We ran HSE06 on r2SCAN geometries on an In atom (bonded to 5 O; to 6 O without the defect; 2.39 Å from the defect) at an O vacancy (charge +2; the missing O was bonded to 1 In, 1 Ga and 1 Zn; nearest metals Ga at 1.8 Å, Zn at 2.1 Å, In at 2.4 Å, Zn at 3.3 Å and In at 3.4 Å) in amorphous In-Ga-Zn oxide (In:Ga:Zn = 5:1:3) (remark: such values missed their lab check, which had only other elements; a learned potential made the glass) and found that its nuclear quadrupole interaction constant C_Q(¹¹⁵In) is 142 MHz.